r²SCAN run on Ru at the Σ3 (111)[1-10] symmetric tilt grain boundary in bcc W, most stable site, one solute atom per 0.70 nm² finished: minimum Ru-W distance from the solute = 2.46 Å, Bader charge on the Ru solute atom = -1.00 e, Voronoi polyhedral volume of the Ru solute atom = 15.5 Å3